Calculated properties

FeCoSi2 (space group P21) (double counting: fixed, bands: r2scan, kelvin: 600, wavelength: 5000) was studied in r2SCAN+DMFT at 600 K with a fixed double counting, paramagnetic, from the conductivity under 0.5 eV, where its DMFT plasma energy from the partial conductivity sum rule with a cutoff of 0.5 eV equals 2.39 eV.